Calculated properties

Task: estimate the DD-PBE0 on HSE06 geometries result for Cl substituting for O in monoclinic ZrO₂ (charge 0, spin 1/2, on the O site with 3 Zr at a mean 2.09 Å, about C1 symmetry, nucleus: Zr with 6 O at 2.10 to 2.27 Å and 1 Cl at 2.44 Å, with the most spin) (remark: hardly checked against measurements for such a metal; the orbital term is left out, and may be large; the isotropic part lacks core polarization).
Answer: ⁹¹Zr anisotropic hyperfine coupling constant b (A∥ = a + 2b) -10.4 MHz

Task: estimate the PBEsol on HSE06 geometries result for Al on Zr's site in HfZrO4 [Pc] (polar orthorhombic phase, Hf and Zr in alternate (001) planes, charge 0, spin 1/2, about C1 symmetry, nucleus: Zr with 7 O at 2.04 to 2.29 Å, 3.68 Å from the atom with the most spin) (remark: a lower, rearranged state exists; the isotropic part lacks core polarization).
Answer: ⁹¹Zr anisotropic hyperfine coupling constant b (A∥ = a + 2b) 0.17 MHz